DFT results

rock salt lanthanum monoselenide [Fm-3m], (110) slab, film thickness 6.3 Å
functional: DFT-LDA
mean nearest-neighbour distance: 2.924 Å
vertical distance between the film's topmost and bottommost nuclei: 4.315 Å
shortest interatomic distance d_min: 2.853 Å

TiVO4 [I-4m2], (100) slab, film thickness 7.5 Å
functional: GGA-PBE
mean nearest-neighbour distance: 1.836 Å
vertical distance between the film's topmost and bottommost nuclei: 6.115 Å
shortest interatomic distance d_min: 1.739 Å

NbWSi4 [C2/m], (100) slab, film thickness 12.0 Å
functional: GGA-PBEsol
mean nearest-neighbour distance: 2.568 Å
vertical distance between the film's topmost and bottommost nuclei: 10.38 Å
shortest interatomic distance d_min: 2.525 Å

ordered In0.5Al0.5Sb [R3m], (11-20) slab, film thickness 6.8 Å
functional: GGA-PBE
mean nearest-neighbour distance: 2.735 Å
vertical distance between the film's topmost and bottommost nuclei: 5.255 Å
shortest interatomic distance d_min: 2.679 Å

AgCuS [Cmcm], (010) surface, 6.7 Å film
functional: r²SCAN
mean nearest-neighbour distance: 2.247 Å
vertical distance between the film's topmost and bottommost nuclei: 5.980 Å
shortest interatomic distance d_min: 2.117 Å

TaWMo [Fmm2], (010) slab, film thickness 4.6 Å
functional: GGA-PBE
mean nearest-neighbour distance: 2.621 Å
vertical distance between the film's topmost and bottommost nuclei: 2.337 Å
shortest interatomic distance d_min: 2.550 Å

CoCuSi2 [Pmn21], (010) surface, 10.4 Å film
functional: GGA-PBE
mean nearest-neighbour distance: 2.311 Å
vertical distance between the film's topmost and bottommost nuclei: 9.198 Å
shortest interatomic distance d_min: 2.248 Å

alpha-molybdenum diboride, (10-11) slab, film thickness 10.2 Å
functional: r²SCAN
mean nearest-neighbour distance: 1.900 Å
vertical distance between the film's topmost and bottommost nuclei: 8.797 Å
shortest interatomic distance d_min: 1.644 Å